At the DFT-LDA level, wurtzite-type Al0.75Sc0.25N containing 8.33 at.% substitutional arsenic on an anion basis (zero stress, single Al36Sc12N44As4 SQS, monodomain state) (remark: not checked against measurements) shows a piezoelectric constant e33 of 2.52 C/m², a piezoelectric constant e31 of -0.67 C/m², a piezoelectric constant e15 of -0.25 C/m² and an e31,f of -1.93 C/m².
According to LAK with a full core hole on r²SCAN geometries, an O atom (neighbours Ga at 1.85 Å (which has 4 O), Zn at 1.94 Å (4 O), In at 2.17 Å (5 O), In at 2.31 Å (5 O)) in amorphous InGaZnO4 of low density (4.75 g/cm³) (defect-free, quenched sample 4, 1 eV broadening, energy scale calibrated to ZnO's measured peak) (remark: such values missed their lab check; a learned potential made the glass) has an O K-edge absorption onset at a cross section of 0.25 Mb of 532.51 eV, a center of gravity of the O K-edge absorption from 528 to 548 eV of 538.54 eV, an energy of the 1st of 2 peaks in the oxygen K-edge X-ray absorption spectrum of 534.2 eV and a position of the 2nd of 2 oxygen K-edge absorption peaks of 537.2 eV.
At the PBE0-D3(BJ)//ωB97X-D3(BJ) level, the dissociation of an isolated GeH(GeH3) molecule into Ge(GeH3) and H⁻ upon capture of a free electron (remark: not checked against measurements) shows an Eth (thermochemical, 0 K) of 2.20 eV.
According to rev-vdW-DF2, the reaction CpH* → (Cp)* + H* on Ru(0001) has a C-H separation at the saddle point for the dissociating bond of 1.49 Å, a magnitude of the imaginary frequency at the transition state in the rigid-slab approximation of 937 cm^-1, a net Bader charge of the adsorbate at the transition state of -0.34 e and a change in forward activation energy on including zero-point energy of -0.13 eV.
At the ωB97M-V//ωB97X-D3(BJ) level, the unimolecular decomposition of the free GeBr4 cation to Br + GeBr3⁺ (remark: not checked against measurements) shows a fragmentation energy at 0 K of 0.82 eV.
At the r²SCAN+rVV10 level, an unsupported (111) nanosheet comprising 5 cationic layers of orthorhombic Pca21-Hf0.5Zr0.5O2 (P ∥ c, alternating Hf/Zr planes, ε_biaxial = -1.5%, clean) (remark: not checked against measurements) shows a mean cation–anion bond length in cation layer 1 (numbered from the positively polarized face) of 2.109 Å, a mean cation–anion bond length in cation layer 2 (numbered from the positively polarized face) of 2.120 Å, a mean cation–anion bond length in cation layer 3 (numbered from the positively polarized face) of 2.121 Å, a mean cation–anion bond length in cation layer 4 (numbered from the positively polarized face) of 2.122 Å and a mean cation–anion bond length in cation layer 5 (numbered from the positively polarized face) of 2.105 Å.
At the PBEsol on r²SCAN geometries level, glide on (110) with slip vector 1/2[1-11] in nickel monoaluminide (Pm-3m) (remark: not checked against measurements) shows a γ_usf with in-plane atomic positions held fixed and relaxation along the plane normal of 889 mJ/m² and a GSFE at full slip (normal relaxation only) of 779 mJ/m².
At the detailed balance with unit sticking on r²SCAN+rVV10//rev-vdW-DF2 level, adsorbed CH3CCH on Si-terminated Mo5Si3(110) (remark: the same calculation in rev-vdW-DF2 missed its lab check on binding energies) shows a log₁₀ of the desorption rate coefficient in s⁻¹ at 200 °C of -11.8, a log₁₀ of the desorption rate coefficient in s⁻¹ at 300 °C of -6.6 and a log₁₀ of the desorption rate coefficient in s⁻¹ at 400 °C of -3.0.
According to DFT (PBEsol), interfacial Mn in the Mo(110)/Si3N4(0001) coincidence interface (beta polymorph of Si3N4) (interfacial solute density of one atom per 1.05 nm², 15:2 surface cells in coincidence at 19.5°, Si3N4 side strained by 3.6% and 1.5%) (remark: the same calculation in r2SCAN missed its lab check; an idealized interface, with no sites tried inside the Si3N4; the fracture surfaces are metastable; includes a transfer of charge that parted faces wouldn't have) has a solute-induced change in the work of separation per solute atom in the Rice-Wang model, solute on the Si3N4 side after fracture (negative = embrittling) of -0.35 eV.
According to r²SCAN-D4//ωB97X-D3(BJ), an intermediate of the gas-phase ligand exchange TaF5 + Al(CH3)2Cl → TaClF4 + Al(CH3)2F (singlet, with both the old and the new bonds) (remark: not checked against measurements) has a relative enthalpy ΔH at 298 K (isolated reactants taken as zero) of -127.5 kJ mol⁻¹.
According to detailed balance with unit sticking on optB88-vdW//rev-vdW-DF2, AlClI2* on Al/Ir-terminated IrAl(110) (remark: the same calculation in rev-vdW-DF2 missed its lab check on binding energies) has a log₁₀ of the desorption rate coefficient in s⁻¹ at 200 °C of -15.2, a log₁₀ of the desorption rate coefficient in s⁻¹ at 300 °C of -9.6 and a log₁₀ of the desorption rate coefficient in s⁻¹ at 400 °C of -5.6.
According to DFT (PBEsol), P21/c HfO2 with 6.25% of the cations replaced by Si (film constrained in plane to the (111) net of the polar phase, biaxially strained by -1%, own lowest-energy orientation, alloy modeled by one Hf30Si2O64 SQS) (remark: not checked against measurements; the monoclinic phase is strongly distorted) has a film energy relative to the polar orthorhombic phase (Pca2_1) film of -16.5 meV per formula unit.
According to ωB97M(2)//PBE0-D3(BJ), the gas-phase reaction Zr(NMe2)4(py) → Zr(NMe2)4 + pyridine (py: pyridine) (remark: not checked against measurements) has an enthalpy of bond dissociation at 298 K of 60.5 kJ mol⁻¹.
At the r²SCAN+rVV10 level, wurtzite-structure Zn0.67Mg0.33O with 8.33% of its cation sites occupied by Sr (fully relaxed, single Zn28Mg16Sr4O48 SQS) shows an effective coordination number around O of 3.8 and a mean interatomic distance from O to its bonded neighbors of 1.984 Å.
According to transition-state theory on optB88-vdW//r²SCAN+rVV10, the reaction N-H* + Hf(MeCp)2Me(OMe) → N-Hf(MeCp)2Me* + MeOH (Hf(MeCp)2Me(OMe) = methoxo(methyl)bis(methylcyclopentadienyl)hafnium) at a full inhibitor layer of acetic acid (bound by AcOH + NH2* → C2H3O2* + NH3; 4.3 per nm²) on amorphous Si3N4 surface with 4.3 NH2 nm⁻² and 4.3 NH nm⁻² (at a gas pressure of 10 Pa, in a 1.16 nm² simulation cell) (remark: not checked against measurements; a spectator ligand has slipped on or left its metal; its edge-sharing tetrahedra may be unusually reactive; one patch of a glass that a learned potential made; the slab has a lower form; with estimated vibrations) has a log10 of the site-normalised net rate (s⁻¹) at 150 °C, parallel reactions not considered of -21.1, a log10 of the site-normalised net rate (s⁻¹) at 250 °C, parallel reactions not considered of -18.0 and a log10 of the site-normalised net rate (s⁻¹) at 350 °C, parallel reactions not considered of -15.9.
At the PBEsol ΔSCF on r²SCAN+rVV10 geometries level, a C atom (in C4H12NSi; bonded to 3 H and C; one of 2 alike) of the adsorbed product of the step O-H* + SiH2(NEt2)2 → O-SiH2(NEt2)* + HNEt2 on hydroxylated (-111) surface of monoclinic ZrO2 with 4.5 bridging OH groups per nm² (surface concentration Γ = 0.75 nm⁻²) (remark: its lab check passed, but had no case like this; the product may have lower forms) shows a binding energy Eb of the carbon 1s level with respect to the vacuum level of the surface without adsorbates (calibrated to one measured line) of 289.59 eV.
According to optB88-vdW//rev-vdW-DF2, the elementary step cyclo[C(CH3)(SiCl3)CHCHCHCH]* → cyclo[C(CH3)(SiCl2)CHCHCHCH]* + Cl* over Si-terminated PtSi(011) (lattice parameters b < a < c) (remark: not checked against measurements) has a reaction energy with each species adsorbed separately of -1.40 eV.
According to PBEsol ΔSCF on r²SCAN+rVV10 geometries, an O atom (bonded to H and O, and to Hf of the surface; donating an H bond to O) of intact adsorbed H2O2 on surface-hydroxylated m-HfO2(-111) (2.3 OH_t and 2.3 OH_br per nm²) (surface concentration Γ = 0.76 nm⁻²) (remark: not checked against measurements; less sure, as electrons probably drifted into a level that the hole pulls down) has a chemical shift ΔEb of the O 1s photoelectron line, referred to O attached to H and a second O in gas-phase H2O2 of -2.24 eV.
According to RPBE//rev-vdW-DF2, the reaction Ti(NH3)Br* → Ti(HBr)(NH2)* on N/Ti-terminated TiN(100) (remark: a lower path, on which other bonds change too, may exist) has an activation barrier relative to the adsorbed reactant of 2.41 eV.
At the HSE06 + Boltzmann transport with a constant mean free path level, GaLuPt (Pnma) (relaxed using the r2SCAN functional, b the shortest axis and c the longest) (remark: the same calculation in r2SCAN missed its lab check; a component's sign depends on the scattering that is assumed; so anisotropic that a polycrystal's value can lie far from the mean) shows an ordinary low-field Hall coefficient RH for B ∥ a at 295 K (negative for electrons) of 3.07 ×10⁻¹⁰ m³/C, an ordinary RH at 295 K (H ∥ b, low-field limit, negative if electron-like) of 0.097 ×10⁻¹⁰ m³/C, an ordinary Hall resistivity per unit field ρH/B at 295 K for weak B along c (negative for electron-like conduction) of -0.688 ×10⁻¹⁰ m³/C and a directionally averaged low-field Hall coefficient R0 at T = 295 K of 0.828 ×10⁻¹⁰ m³/C.
According to rev-vdW-DF2, an adlayer of PhMe on Mo(110) (in-plane cell area 1.12 nm²) (remark: not checked against measurements; a forced packing, past saturation) has an average adsorption energy per adsorbate at a coverage of 3.6 nm⁻² (negative if bound) of -1.19 eV.
At the r2SCAN meta-GGA level, the S_O-Be_Ga complex in β-gallium oxide (charge +3, at a 6-fold site of Ga and a 4-fold site of O, C1 but nearly Cs symmetry, local vibrational mode: the 2nd highest of 3, an asymmetric O-S-O stretch) (remark: its lab check passed, but had no case like this; the structure may be metastable in r2SCAN) shows a harmonic wavenumber of 897 cm^-1, a harmonic frequency with ³⁴S substituted for the defect's ³²S of 888 cm^-1 and a harmonic LVM frequency with one ¹⁶O located 1.58 Å from the defect S replaced by ¹⁸O of 875 cm^-1.
At the ωB97M-V//ωB97X-D3(BJ) level, gaseous TiCl4(CO) (name: carbonyltetrachlorotitanium) shows a Cl 3p character of the orbital vacated on vertical ionization of 98 % and a root-mean-square orbital radius r_rms of the electron removed by vertical ionization of 2.1 Å.
According to HSE06 hybrid DFT, the Sn_Si-N_Si complex in diamond cubic silicon (Fd-3m) (charge 0, spin 1/2, about C3v symmetry, nucleus: Si with 4 Si at 2.35 to 2.36 Å, 7.78 Å from the atom with the most spin, mean of 3 alike) has a Voronoi atomic spin population ρ of 0.007 electrons, a l = 0 projected spin population in the atom's PAW sphere of 0.001 electrons and a Np↑ − Np↓ in the atom's PAW sphere of 0.001 electrons.